First-principles data

r2SCAN predicts that a (150) slab of Ge3Y in Cmcm has a work function of 3.93 eV.
r2SCAN gives a (023) slab of AsS2Y4 in Cmcm a work function of 3.18 eV.
r2SCAN predicts that the (10-12) surface of NbVGeC in P-3m1 has a work function of 3.82 eV.
r2SCAN predicts that a (112) slab of Hf2N3Y in I4/mmm has a work function of 2.16 eV.
r2SCAN predicts that the (023) surface of Ti4BN2 in Cmcm has a work function of 3.61 eV.
r²SCAN+rVV10 predicts that a (021) slab of HgNa2Pb in Cmcm has a work function of 3.66 eV.
r2SCAN predicts that a (010) slab of BPdPt in Fdd2 has a work function of 5.40 eV.
r2SCAN predicts that a (111) slab of AgFe3 in Pm-3m has a work function of 4.67 eV.
r2SCAN gives the (11-20) surface of Zr5CoSb3 in P63/mcm a work function of 3.95 eV.
r2SCAN gives the (110) surface of C15 ZrZn2 in Fd-3m a work function of 4.21 eV.
r2SCAN predicts that a (210) slab of As2HfNi4 in P4_2/mnm (no spin) has a work function of 4.35 eV.
r2SCAN gives a (110) slab of Heusler MgNi2Sb (no spin) a work function of 4.11 eV.
r2SCAN predicts that a (01-13) slab of divanadium carbide in P-3m1 has a work function of 4.05 eV.
r2SCAN gives a (110) slab of BaNb2O6Ti2 in P4/mmm a work function of 3.10 eV.
PBEsol predicts that a (001) slab of Ho5Sb2Tl2 in Cmce has a work function of 3.11 eV.
r2SCAN gives a (10-10) slab of PdTe5 in P-3m1 a work function of 4.78 eV.